Computed values

| Crystal | Space group | System | Functional | Remark | Result |
|---|---|---|---|---|---|
| KNa4I5 | Immm | - | HSE | - | calculated Eg^dir 4.578 eV |
| Nb11W | Immm | - | r²SCAN | - | V/N 17.8 A^3/atom |
| Mn2CoSi3 | Cmmm | - | PET-OMat-S (machine-learned potential) | not the ground state | enthalpy of formation -0.30 eV atom⁻¹ |
| alpha2-Ti3Al | - | +1.2% biaxial strain parallel to (10-10) | r²SCAN-L | - | strain energy Es 2.893 meV/atom; average of the two in-plane principal stresses (tension taken as positive) 2.749 GPa |
| Lu3In5 | Cmmm | in the Sc3In5 lattice | GGA-PBEsol | - | θD from elastic constants 246.4 K |
| AuGaSnSe4 | I-4 | - | MACE-MPA-0 (machine-learned potential) | - | enthalpy of formation -0.36 eV atom⁻¹ |
| YbPd5Al2 | I4/mmm | - | GGA-PBEsol | doubtful | enthalpy of formation -0.86 eV atom⁻¹ |
| WTi2Mo2C5 | R3m | -2.4% biaxial strain parallel to (0001) | r²SCAN | - | a-axis lattice constant 2.992 Å; unit-cell edge length c 38.71 Å; density 8.825 g/cm^3; average nearest-neighbour interatomic distance 2.149 Å; minimum first-shell coordination distance d_min of W 2.144 Å; d_max from W to its first coordination shell 2.167 Å |
| Hf2Ag2ZnF14 | C2/m | - | r²SCAN | doubtful | mh* (harmonic average over directions) 1.980 m_0 |
| Ba2TiSnO6 | P4/mmm | +0.75% uniaxial deformation along [001] | PET-OMat-S (machine-learned potential) | - | strain energy Es 0.484 meV/atom; uniaxial normal stress (compression negative) 1.496 GPa |
| SrAg2GeS2Se2 | P1 | -1% biaxial strain in the (010) plane | r²SCAN | - | calculated Eg^dir 0.621 eV |
| TiCo | Pnma | - | r²SCAN | - | V/N 13.0 A^3/atom |
| Ti3Si4C7 | R3m | at 4.5 GPa | r²SCAN | - | V/N 11.3 A^3/atom |
| Sr2ZrTiO6 | P4/mmm | in the Ca2ZrTiO6 lattice | revTPSS | doubtful | mh* (harmonic average over directions) 1.221 m_0 |
| Ga3As2Sb | Immm | in the In3As2Sb lattice | rev-vdW-DF2 | - | electronic DOS in a window of about ±0.2 eV centered on the Fermi energy 0.653 states/eV per atom |
| CaAg6Ge2 | P4/mmm | -1% biaxial strain parallel to (001) | HSE12s | - | electronic DOS in a window of about ±0.2 eV centered on the Fermi energy 0.246 states/eV per atom; strain energy Es 1.070 meV/atom; average of the two in-plane principal stresses (tension taken as positive) -0.868 GPa |
| Ge4SeTe3 | Cm | - | GGA-PBEsol | - | calculated VBM–CBM gap 0.46 eV |
| Zn7CuO8 | P4/mmm | - | GGA-PBEsol | - | lowest ω_opt(Γ) (< 0 if imaginary) 100.2 cm-1 |
| Cs2InBiBr6 | Fm-3m | -1% biaxial strain parallel to (001) | PET-OMat-S (machine-learned potential) | - | V/N 42.5 A^3/atom |
| RhRu7 | Fm-3m | - | r²SCAN | - | electronic DOS in a window of about ±0.2 eV centered on the Fermi energy 0.978 states/eV per atom |
| Sr2Bi2O7 | C2/m | in the Ba2Bi2O7 lattice | r²SCAN | - | electron band mass 0.50 m_0 |
| V2Pt6B | Fm-3m | - | GGA-PBEsol | - | electronic DOS in a window of about ±0.2 eV centered on the Fermi energy 0.954 states/eV per atom; spin polarization P close to the Fermi level 96.08 %; modulus of rigidity (Hill average) 52.19 GPa; E_VRH 146.3 GPa; elastic tensor component C11 354.1 GPa; elastic tensor component C12 194.3 GPa |
| Zr2IrPt3Si4 | P-4m2 | - | PET-OMat-S (machine-learned potential) | - | elastic tensor component C44 59.38 GPa; Poisson's ratio (Hill) 0.352; polycrystalline longitudinal elastic wave velocity vl 4.951 km s⁻¹; transverse acoustic velocity vT in polycrystalline form 2.363 km s⁻¹; θD from elastic constants 312.8 K |
| matlockite-type BaFCl | P4/nmm | on the lattice of BaFBr | r²SCAN+D4 | - | calculated Eg^dir 6.006 eV |
| SbAl7As8 | Pmm2 | - | GFN1-xTB (tight binding) | - | V/N 22.5 A^3/atom |
| SiBr4 | C2/c | - | DD-r²SCANH | - | calculated Eg^dir 7.454 eV; 50th-percentile optical transition energy 12.36 eV |
| Rh2AuGe | Fm-3m | - | vdW-DF3-opt2 | - | V/N 15.0 A^3/atom |
| VNO2F6 | Cmmm | - | LDA+U | doubtful: it relaxed to a cell whose proportions differ from the given one's by over 8% | V/N 10.5 A^3/atom |
| BaSrCa4P2Sb2 | I4mm | - | r²SCAN | - | V/N 36.9 A^3/atom |
| C7H5Br2NO2 | P-1 | ε = +2% along [010], all other strain components zero | r²SCAN+D3(BJ) | doubtful | electron band mass 5.98 m_0 |
| In5CN4 | I4/m | +2.25% biaxial strain in the (110) plane | GGA-PBEsol | - | V/N 13.0 A^3/atom |
| InAlS2 | I4/mcm | - | HSE | doubtful: it includes the strain energy of another functional's geometry | enthalpy of formation -0.93 eV atom⁻¹ |